DFT results

Within r²SCAN, Ru at the W Σ3 (112) symmetric tilt GB with [11̄0] tilt axis (bcc) (substitutional at the most open W site, one solute per 0.74 nm²) (remark: this method missed its lab check) is found to have a segregation energy ΔE_seg from a bulk W substitutional site (negative if bound) of -0.53 eV.